{"formula": "Hf5Zn3", "sg": "P4/mmm", "case": "(001)-oriented surface", "xc": "DFT-r2SCAN", "surface energy σ [J m⁻²]": 1.71}